Calculated properties

* a-InGaZnO4 at a low density of 4.75 g/cm³, In atom (neighbours O at 2.05, 2.12 and 2.15 Å; nearest metal Zn at 3.04 Å; 3.51 Å from the defect) with the most spin in its sphere at an O vacancy holding one H (charge 0; as H on metal; the missing O was bonded to 1 Ga and 2 Zn; nearest metals Ga at 1.7 Å, Zn at 2.8 Å, Zn at 2.8 Å, In at 3.0 Å and In at 3.6 Å): r²SCAN (remark: a learned potential made the glass; this form is never the stable one in HSE06) s-orbital spin population in the atom's PAW sphere 0.216 electrons, p spin population ρp inside the atom's PAW sphere 0.111 electrons, spin-up minus spin-down d occupation in the atom's PAW sphere -0.007 electrons
* a-InGaZnO (In:Ga:Zn = 1:1:2), H atom (neighbours Ga at 1.79 Å (which has 3 O), In at 1.92 Å (4 O); nearest O at 2.75 and 2.82 Å) at an O vacancy holding one H (charge 0; as H on metal; the missing O was bonded to 1 In, 1 Ga and 1 Zn; nearest metals In at 2.0 Å, Zn at 2.2 Å, Ga at 2.4 Å, Zn at 3.1 Å and Zn at 3.2 Å): HSE06 on r²SCAN geometries (remark: a learned potential made the glass; it may ionize in a larger cell; this form is never the stable one in HSE06) s-orbital spin population in the atom's PAW sphere 0.002 electrons
* indium zinc oxide (amorphous, 1 In per 1 Zn), In atom (neighbours O at 2.05, 2.13 and 2.21 Å; nearest metal Zn at 2.95 Å; 2.86 Å from the defect) with the most spin in its sphere at an O vacancy holding one H (charge 0; as H on metal; the missing O was bonded to 2 In and 1 Zn; nearest metals Zn at 1.9 Å, In at 2.1 Å, In at 2.9 Å, In at 3.2 Å and In at 3.4 Å): HSE06 on r²SCAN geometries (remark: a learned potential made the glass; it may ionize in a larger cell; this form is never the stable one in HSE06) s-orbital spin population in the atom's PAW sphere 0.260 electrons, p spin population ρp inside the atom's PAW sphere 0.095 electrons, spin-up minus spin-down d occupation in the atom's PAW sphere -0.004 electrons
* amorphous In-Ga-Zn oxide (In:Ga:Zn = 1:2:1), H atom (neighbours Ga at 1.63 Å (which has 3 O), In at 2.29 Å (4 O), In at 2.31 Å (5 O); nearest O at 2.56 and 2.62 Å) at an O vacancy holding one H (charge 0; as H on metal; the missing O was bonded to 2 In and 1 Ga; nearest metals Ga at 2.0 Å, In at 2.1 Å, In at 2.2 Å, In at 3.2 Å and Zn at 3.3 Å): r²SCAN (remark: a learned potential made the glass; it may ionize in a larger cell; this form is never the stable one in HSE06) s-orbital spin population in the atom's PAW sphere 0.011 electrons